Simulation summary

Within TASK on r²SCAN+rVV10 geometries, an orthorhombic (Pca2_1) Hf0.5Zr0.5O2(001) ferroelectric capacitor with Ir(111) electrodes at zero bias (thickness = 8 cation planes, ordered alloy configuration, misfit strain applied to the fcc Ir electrodes, abrupt interfaces and a single domain assumed, polarization w.r.t. nonpolar cubic fluorite) (remark: the same calculation in HSE06 missed its lab check; the electrode is strained by up to 6.7%) is found to have an n-type Schottky barrier with polarisation pointing away from the interface of 3.32 eV, an electron SBH at the interface on the head side of the polarization vector of 3.47 eV, a hole barrier height for polarization directed away from the interface of 2.04 eV and a Φp (P pointing toward the interface) of 1.90 eV.

an orthorhombic (Pca2_1) Hf0.5Zr0.5O2(001) ferroelectric capacitor with Mo(110) electrodes at zero bias (8 cation planes thick, ordered alloy, bcc Mo strained to fit the film, abrupt single-domain model, polarization counted from cubic fluorite, with 1/2 O removed and 1/2 N added for each outermost cation at its top interface, polarized toward the top interface) was studied in PBEsol with a finer k-mesh on r²SCAN+rVV10 geometries (remark: the same calculation in HSE06 missed its lab check), where its n-type Schottky barrier with polarisation pointing away from the interface equals 1.40 eV, its electron SBH at the interface on the head side of the polarization vector equals 1.15 eV, its hole barrier height for polarization directed away from the interface equals 2.66 eV and its Φp (P pointing toward the interface) equals 2.91 eV.

an orthorhombic (Pca2_1) HfO2(111) ferroelectric capacitor with Ru(0001) electrodes at zero bias (6 cation layers, hexagonal close-packed Ru strained into lattice match with the film, sharp-interface monodomain model, P relative to Fm-3m fluorite) was studied in PBEsol on r²SCAN+rVV10 geometries (remark: the same calculation in HSE06 missed its lab check), where its n-type Schottky barrier with polarisation pointing away from the interface equals 1.82 eV, its electron SBH at the interface on the head side of the polarization vector equals 2.00 eV, its hole barrier height for polarization directed away from the interface equals 2.54 eV and its Φp (P pointing toward the interface) equals 2.36 eV.

Within PBEsol on r²SCAN+rVV10 geometries, a parallel-plate capacitor of wurtzite-type Al0.86Sc0.14N(0001) with both Mo(111) plates grounded (single-domain ordered alloy film of 8 cation planes, less abundant cation in zigzag chains, atomically sharp contacts to bcc molybdenum strained to the film) (remark: the same calculation in HSE06 missed its lab check; the electrode is strained by up to 5.8%) is found to have an n-type Schottky barrier with polarisation pointing away from the interface of 1.44 eV, an electron SBH at the interface on the head side of the polarization vector of 1.19 eV, a hole barrier height for polarization directed away from the interface of 1.94 eV and a Φp (P pointing toward the interface) of 2.18 eV.

tetragonal (P4mm) PbTiO3(001) sandwiched between SrO-terminated SrRuO3(001) electrodes under short-circuit conditions (17 cation planes thick, ending in TiO2, cubic perovskite SrRuO3 strained to fit the film, abrupt single-domain model, with Hf in place of all the outermost cations at its top interface, polarized toward the top interface) was studied in RPBE on r²SCAN+rVV10 geometries (remark: the same calculation in HSE06 missed its lab check; sensitive to spin; a band edge is near the Fermi level in r2SCAN+rVV10, so carriers may spill into the film), where its n-type Schottky barrier with polarisation pointing away from the interface equals 1.38 eV, its electron SBH at the interface on the head side of the polarization vector equals -0.01 eV, its hole barrier height for polarization directed away from the interface equals 0.32 eV and its Φp (P pointing toward the interface) equals 1.70 eV.

Within r²SCAN+rVV10, a short-circuited Al(001)/KNbO3(001)/Al(001) capacitor with a tetragonal P4mm film (16 cation planes thick, ending in NbO2 below and KO above, fcc Al strained to fit the film, abrupt single-domain model, polarized away from the top interface) (remark: the same calculation in HSE06 missed its lab check; an electrode reconstructed; sensitive to the k-mesh; carriers spilled into the film in r2SCAN+rVV10, so barriers and fields reflect a pinned band edge, not the interface) is found to have an n-type Schottky barrier with polarisation pointing away from the interface of -0.05 eV, an electron SBH at the interface on the head side of the polarization vector of -0.45 eV, a hole barrier height for polarization directed away from the interface of 2.02 eV and a Φp (P pointing toward the interface) of 2.42 eV.

a short-circuited Al(001)/BaTiO3(001)/Al(001) capacitor with a tetragonal P4mm film (16 cation planes thick, ending in TiO2 below and BaO above, fcc Al strained to fit the film, abrupt single-domain model, polarized away from the top interface) was studied in HSE06 band edges on the r²SCAN+rVV10 line-up (remark: this method missed its lab check; an electrode reconstructed; carriers spilled into the film in r2SCAN+rVV10, so barriers and fields reflect a pinned band edge, not the interface), where its n-type Schottky barrier with polarisation pointing away from the interface equals -0.02 eV, its electron SBH at the interface on the head side of the polarization vector equals 0.27 eV, its hole barrier height for polarization directed away from the interface equals 3.34 eV and its Φp (P pointing toward the interface) equals 3.05 eV.

an orthorhombic (Pca2_1) Hf0.5Zr0.5O2(001) ferroelectric capacitor with Hf(0001) electrodes at zero bias (hcp hafnium strained onto a cation-ordered film of 8 cation planes, sharp-interface monodomain model, polarization relative to the cubic CaF₂-type structure) was studied in LDA on r²SCAN+rVV10 geometries (remark: the same calculation in HSE06 missed its lab check; the electrode is strained by up to 5.1%), where its n-type Schottky barrier with polarisation pointing away from the interface equals 0.76 eV, its electron SBH at the interface on the head side of the polarization vector equals 1.13 eV, its hole barrier height for polarization directed away from the interface equals 3.24 eV and its Φp (P pointing toward the interface) equals 2.87 eV.